Calculated properties

| crystal | system | theory | result |
|---|---|---|---|
| α-silicon nitride | Cr_i center | r²SCAN | dNN(Cr–N) at q = +3 2.06 angstrom; dNN(Cr–N) at q = +2 2.14 angstrom; dNN(Cr–N) at q = +1 2.26 angstrom; dNN(Cr–N) at q = -1 2.33 angstrom; dNN(Cr–N) at q = -3 2.23 angstrom |
| wurtzite aluminum nitride | Cr_Al center | HSE06 | dNN(Cr–N) at q = +2 1.78 angstrom; magnitude of the Cr displacement from its lattice site for defect charge +2 0.02 angstrom; dNN(Cr–N) at q = +1 1.86 angstrom; magnitude of the Cr displacement from its lattice site for defect charge +1 0.04 angstrom; dNN(Cr–N) at q = 0 1.95 angstrom; magnitude of the Cr displacement from its lattice site for defect charge 0 0.07 angstrom |